Computed values

Crystal; System; Method; Remark; Result
neutral Lu atom interacting with a neutral Re atom in vacuum; lowest electronic state found, spin-unrestricted; scalar-relativistic MP2; unlike r2SCAN's; net number of unpaired spins (0.4 Å apart) 0.00
neutral Lu atom interacting with a neutral Ta atom in vacuum; lowest electronic state found, spin-unrestricted; scalar-relativistic r2SCAN; spin-contaminated, so the true ground state's may differ; net number of unpaired spins (1.8 Å apart) 0.00
single gas-phase pair of neutral Lu atoms; lowest electronic state found, spin-unrestricted; scalar-relativistic r2SCAN; spin-contaminated, so the true ground state's may differ; "net number of unpaired spins (2.2 Å apart) 0.00; net number of unpaired spins (2.6 Å apart) 2"
neutral Tc atom interacting with a neutral Re atom in vacuum; lowest electronic state found, spin-unrestricted; scalar-relativistic r2SCAN; spin-contaminated, so the true ground state's may differ; "net number of unpaired spins (0.4 Å apart) 0.00; net number of unpaired spins (0.8 Å apart) 2; net number of unpaired spins (0.9 Å apart) 2; net number of unpaired spins (2 Å apart) 2"